First-principles data

| Compound | Space group | System | Theory | Remark | Result |
|---|---|---|---|---|---|
| BaMoF6 | - | (11-20) film, about 11 Å thick (on the ordered crystal's own axes), with H for the outermost F | HSE06 hybrid DFT | - | VBM depth below vacuum 6.4 eV |
| TiRu2IrCo4 | C2/m, No. 12 | Fe substituting for Co (site 1 of 3), 1-in-16 replacement | HISS | - | spin polarisation of the electronic states near the Fermi level 15.66 %; highest spin moment of any atom 3.095 μB |
| A15 Cr3Pt | Pm-3n | - | r2SCAN meta-GGA | doubtful: it includes the strain energy of another functional's geometry | heat of formation 0.2 eV atom⁻¹ |
| MoMnIrSi | F-43m, No. 216 | - | TM | doubtful | calculated band gap 0.0 eV |
| Co6Ni4ZnSi19 | C2, No. 5 | - | BEEF-vdW | - | average DOS within approximately ±0.4 eV of the Fermi level 0.279 states/eV per atom |
| InGa2AlSe6 | C2/c | (001) surface, 9.8 Å film | r2SCAN meta-GGA | - | calculated band gap 1.6 eV |
| Sr3Ca4 | I4/mmm, No. 139 | - | HISS | - | average DOS within approximately ±0.4 eV of the Fermi level 1.018 states/eV per atom |
| MgCd4Te5 | R3m, No. 160 | S substituting for Te (site 5 of 5), 1-in-20 replacement | r²SCAN+D3(BJ) | doubtful: it includes the strain energy of another functional's geometry | substitutional energy -0.6 eV |
| Zr4CoNiPt2 | Pm | - | MACE-MPA-0 (machine-learned potential) | - | isotropic shear modulus μ (Hill approximation) 39.61 GPa; VRH Young's modulus 108.7 GPa; maximum phonon frequency at Γ (simulation cell) 189.6 cm⁻¹; excess enthalpy over a mechanical mixture of Pmc21 Zr2CoPt and Pmc21 Zr2NiPt -2.972 meV/atom; VRH Poisson's ratio 0.372; aggregate compressional wave velocity VP 4.407 km s⁻¹ |
| PtAgO2 | P2/m, No. 10 | Pd substituting for Ag (site 2 of 2), 1-in-6 replacement | r2SCAN meta-GGA | - | substitutional energy 0.7 eV |
| Ge4Si3 | I-4m2, No. 119 | neutral vacant Si site (site 3 of 3), Si-rich environment, 28 atoms per supercell | r²SCAN+SOC | doubtful: it includes the strain energy of another functional's geometry | formation enthalpy 2.9 eV |
| Y2Sc3AlN6 | Pm | neutral N vacancy (site 5 of 6), 24-atom cell | r2SCAN meta-GGA | - | average outward breathing displacement of the defect's nearest neighbours 0.075 Å; maximum displacement of a host atom from its unrelaxed position 0.156 Å |
| BaTiF6 | R-3m | (11-20) surface, 7.4 Å film | DFT (PBEsol) | - | electron affinity 4.4 eV |
| Mg5Hf3 | P4/mmm | (110) surface, 6.6 Å film | r2SCAN meta-GGA | - | vacuum work function 3.6 eV |
| LaRuGe3 | I4mm | (100) surface, 8.8 Å film | optB88-vdW | - | vacuum work function 4.1 eV |
| Hf4ZrC5 | I4/m, No. 87 | - | HSEsol | - | calculated band gap 0.0 eV |